At the DFT (PBE) level, a (10-10)-oriented film of WN (tungsten mononitride) (around 8 Å in thickness) shows a density of states within about 0.2 eV of the Fermi level of 0.513 states/eV per atom.
According to DFT-LDA, a (11-20) slab of cadmium tin antimonide CdSnSb2 in R3m, No. 160 (7.1 Å slab) has a density of states within about 0.2 eV of the Fermi level of 0.562 states/eV per atom.
At the rVV10 level, a (11-20)-oriented intermetallic RuIr surface in P-6m2, No. 187 (8.2 Å slab) shows a density of states within about 0.2 eV of the Fermi level of 1.568 states/eV per atom.
At the DFT-LDA level, the yttrium scandium nitride YSc2N3 in P-3m1, No. 164 shows a density of states within about 0.2 eV of the Fermi level of 0.032 states/eV per atom.